Calculated properties

Task: estimate the rev-vdW-DF2//r2SCAN+rVV10 result for the reaction Zn(Me2amd)2* → Zn vacancy + Zn(Me2amd)2(g) (Me2amd = N,N'-dimethylacetamidinate) at a top Zn atom (originally bonded to 4 Cl) on δ-phase ZnCl₂(100) (surface unit cell of 1.82 nm²) (remark: not checked against measurements; a state may be metastable).
Answer: ΔE_des of the etch product 2.42 eV

Task: estimate the HSE06 on r2SCAN+rVV10 geometries result for wurtzite AlN with 8.33% Y on the cation sublattice ((0001) epitaxial film, biaxial strain of -3%, alloy modelled by one Al₄₄Y₄N₄₈ SQS, spatially uniform P reversal passing through hexagonal BN-like layers) (remark: the band's highest image may be no saddle).
Answer: computed band gap (at the transition state) 3.56 eV

Task: estimate the PBEsol on HSE06 geometries result for a Sr-on-Hf substitution complexed with a W-on-Hf substitution in ordered Hf₀.₅Zr₀.₅O₂ (No. 7) (polar orthorhombic phase, Hf and Zr in alternate (001) planes, charge -2, spin 1, about C1 symmetry, nucleus: Zr with 7 O at 2.04 to 2.25 Å, 3.43 Å from the atom with the most spin) (remark: hardly checked against measurements for such a metal; the isotropic part is numerically unsure by about 3 MHz; the isotropic part lacks core polarization).
Answer: ⁹¹Zr Fermi contact term A_iso -6.71 MHz

Q: What does ωB97M-V/C-PCM//B3LYP-D4 with no outer waters and a literature proton hydration energy give for the aqueous half-reaction [WOF2(OH)2]⁻ + H2O + e⁻ ⇌ [WF2(OH)4]²⁻ (remark: the same calculation in ωB97M-V/SMD missed its lab check)?
A: The standard reduction potential E° versus the standard hydrogen electrode is -1.68 V.